DFT results

r²SCAN+rVV10 run on Cm4Po3S4 (space group C2/m, No. 12) finished: energy above the hull (EAH) = 3 meV atom⁻¹, cohesive energy of the solid = 5.07 eV/atom, density = 8.84 g/cm^3, total magnetic moment = 0.00 μB per formula unit, formation energy per atom including spin-orbit coupling = -1.713 eV/atom
r²SCAN run on Pd6Au5As (space group Immm, No. 71) finished: ρλ along the worst axis = 19.9 ×10⁻¹⁶ Ω m²
r²SCAN run on Ti6TaIr5 (space group Cmmm, No. 65) finished: avg. Bader charge (Ti) = 1.45 e, avg. Bader charge (Ta) = -0.19 e, avg. Bader charge (Ir) = -1.70 e
r²SCAN+U run on FeInVF6 (space group C2, No. 5) finished: average iron spin moment with its induced spin polarisation included = 4 μB, average vanadium spin moment with its induced spin polarisation included = 2 μB
r²SCAN run on CuZrS3 (space group P21/m, No. 11) finished: me* = 2.30 m0
r²SCAN+U run on Ba2MnSnO6 (space group Fm-3m, No. 225) finished: barium 5p occupation number per atom = 5.9, occupied Ba 5p band center relative to the valence band maximum = -9.97 eV, manganese 3d occupation number per atom = 4.8, occupied Mn 3d band center relative to the valence band maximum = -3.95 eV, tin 5s occupation number per atom = 0.6, occupied Sn 5s band center relative to the valence band maximum = -6.94 eV
r²SCAN run on Ag6MnSe4 (space group I-42m, No. 121) finished: mean atomic volume = 21.1 Å³ per atom
r²SCAN+rVV10 run on OsCl4F2 (space group P-1, No. 2) finished: Os atomic magnetic moment μ(Os) = 0.91 μB, F atomic magnetic moment μ(F) = 0.12 μB
r²SCAN+U+rVV10 shifted to the HSE06 gap run on Cs2RbVCl6 (space group Fm-3m, No. 225) finished: lowest photon energy with direct absorption coefficient α_dir ≥ 10 μm⁻¹ = 4.55 eV, direct-transition absorption coefficient α(589 nm) = 0.00 per μm, η_max of an ideal 0.5 μm thick solar cell (direct transitions only) = 0.7 %
r²SCAN+rVV10 run on ordered InAs0.25P0.75 (space group Amm2, No. 38) finished: band gap pressure coefficient = 82.2 meV/GPa, calculated volume deformation potential of the band gap aV = -5.58 eV, calculated slope of the minimum direct gap vs. ln(V/V0) = -5.58 eV, bulk modulus (K) = 67.9 GPa
r²SCAN run on Cr2VSe4 (space group C2/m) finished: band gap pressure coefficient = -17.7 meV/GPa, calculated volume deformation potential of the band gap aV = 1.18 eV, calculated slope of the minimum direct gap vs. ln(V/V0) = 1.16 eV, log-log slope of magnetic moment versus volume = 0.44, bulk modulus (K) = 66.7 GPa
r²SCAN run on LaIr2Al9 (space group I41/amd, No. 141) finished: D(EF) = 0.38 per eV per atom
r²SCAN run on Ca3InO (space group Pm-3m) finished: mean atomic volume = 23.0 Å³ per atom
r²SCAN run on Sc6FeCo (space group I4/mmm, No. 139) finished: average interband ε₂ between 800 and 2500 nm = 31
r²SCAN shifted to the HSE06 gap run on PbZn2F6 (space group P-31m, No. 162) finished: lowest photon energy with direct absorption coefficient α_dir ≥ 1 μm⁻¹ = 6.16 eV, calculated excess of the optical onset over the energy gap = 0.48 eV, lowest photon energy with direct absorption coefficient α_dir ≥ 10 μm⁻¹ = 6.41 eV, direct-transition absorption coefficient α(589 nm) = 0.00 per μm, η_max of an ideal 0.5 μm thick solar cell (direct transitions only) = 0.0 %
r²SCAN+rVV10 run on NaPuBr6 (space group R-3, No. 148) finished: energy above the hull (EAH) = 74 meV atom⁻¹, cohesive energy of the solid = 3.08 eV/atom, density = 4.83 g/cm^3, formation energy per atom including spin-orbit coupling = -1.399 eV/atom
r²SCAN+rVV10 run on Cu5Al2Te7 (space group C2) finished: first-neighbor distance r(Cu–Te) = 2.53 angstrom, first-neighbor distance r(Al–Te) = 2.62 angstrom
r²SCAN run on V3PdAg (space group I4mm, No. 107) finished: mean atomic volume = 14.7 Å³ per atom
r²SCAN+rVV10 run on Cs2GeB4S9 (space group C2) finished: first-neighbor distance r(B–S) = 1.79 angstrom, first-neighbor distance r(Ge–S) = 2.22 angstrom, first-neighbor distance r(Cs–S) = 3.48 angstrom
r²SCAN run on Nd6Pd13Zn4 (space group Im-3m, No. 229) finished: mean atomic volume = 19.3 Å³ per atom
r²SCAN run on MnPd2Cu5 (space group Pbam, No. 55) finished: Cu–Cu nearest-neighbor distance = 2.58 angstrom, first-neighbor distance r(Pd–Cu) = 2.59 angstrom, first-neighbor distance r(Mn–Pd) = 2.63 angstrom
r²SCAN+rVV10 run on ZnGa2S4 (space group R-3m) finished: in-plane (ab) hole effective mass = 0.66 m0
r²SCAN run on Ca2PdAl6 (space group P-3m1, No. 164) finished: D(EF) = 0.39 per eV per atom
r²SCAN run on Y7In (space group Fm-3m) finished: R(450 nm) = 46 %, R(550 nm) = 53 %, R(633 nm) = 63 %, R(650 nm) = 65 %